First-principles data

HfZrSe4 (space group C2/m) (+2.25% shear strain between [010] and [001]) was studied in PBE0@PBE (remark: doubtful: the step to a band edge, which was taken from another method's bands, may not hold here), where its computed smallest direct gap equals 1.512 eV.
Pb2TiZrO6 (space group I4mm) was studied in HSE06, where its computed smallest direct gap equals 4.053 eV.
Within LDA, Sc2Ge2Se5 (space group P-3m1, #164) is found to have a computed smallest direct gap of 0.713 eV.
In the lab, MgTe (P63mc) shows a band gap of 3.49 eV (β, wurtzite, direct). wurtzite magnesium telluride (space group P63mc, #186) was studied in HSE03, where its computed smallest direct gap equals 3.080 eV.
In experiments on unstrained CuAlSe2 (I-42d), the band gap is 2.7 eV. Within PBE, chalcopyrite copper aluminium diselenide (space group I-42d, #122) (cell parameters taken from CuGaSe2) is found to have a computed smallest direct gap of 0.772 eV.
A sheet of WCrO6 (+3% biaxial strain in its plane) was studied in PBE, where its computed smallest direct gap equals 1.104 eV.
CdZn3S3Se (space group R3m) (+3% biaxial strain in the (0001) plane, other dimensions held) was studied in HSE06@PBE, where its computed smallest direct gap equals 2.221 eV.
Experimentally, PtS (P42/mmc) has an optical gap of 0.8 eV (300 K, direct). cooperite (platinum monosulfide) was studied in GW (G0W0 from PBE), where its computed smallest direct gap equals 1.120 eV.